Computed values

Within DFT (r2SCAN), the O-site N dopant in a-InGaZnO4 (3 K/ps quench) (original O-site coordination: 1 Zn + 2 In at 1.99, 2.03 and 2.05 Å, respectively) (remark: a learned potential made the glass; not checked against measurements, and a related check on crystals missed; a single hole may be bound too weakly; one site in one model) is found to have a defect correlation energy U_eff of 0.48 eV.

Within r2SCAN+rVV10, the reaction Si-O + HF → Si-F + H-O of one molecule with one Si-O bond in standard-density a-SiO2 network prepared by the bond-switch technique (single typical site: bond length 1.61 Å, Si under attack with 4 O neighbors, departing O with 2 Si neighbors and a bond angle of 141°) (remark: barely checked against measurements; the glass is a bond-switching model; probably about 0.2 eV too low, to judge by coupled cluster on molecules; the highest of 2 saddles) is found to have an energy of the transition state with respect to the separated reactants (free molecule and glass) of 1.14 eV and an energy barrier relative to the most stable pre-reaction complex at the bond of 1.49 eV.

Within optB88-vdW//r2SCAN+rVV10, tetrakis(tert-butoxo)hafnium adsorbed on a full inhibitor layer of aniline (bound by aniline → C6H6N* + ½ H2; 1.9 per nm²) on clean (0001) surface of ruthenium (A = 1.57 nm² per cell) (remark: not checked against measurements) is found to have an energy of molecular adsorption, with negative values meaning bound of -1.45 eV.

The reaction N-H* + Si2Cl6 → N-Si(SiCl3)Cl2* + HCl (first ligand exchange; SiCl3 = trichlorosilyl) on Si(100)-(2×1), with one NH2 and one H on each dimer, and every NH2 on the same side of the row (1.18 nm² cell) was studied in HSE06-D3(BJ)//r2SCAN+rVV10 (remark: its k-points omit Γ, so the gap may be too wide), where its theoretical E_gap (thin slab, incl. surface states, before reaction) equals 1.96 eV, its E_HOMO − E_vac of the slab before the reaction step equals -4.82 eV, its E_LUMO of the slab vs. vacuum (before the step) equals -2.85 eV, its theoretical thin-slab band gap including surface states at the transition state equals 2.03 eV, its theoretical thin-slab band gap with surface states for the product surface after any gaseous product has desorbed equals 1.99 eV and its slab HOMO energy vs. vacuum after reaction (any gas-phase product removed) equals -5.26 eV.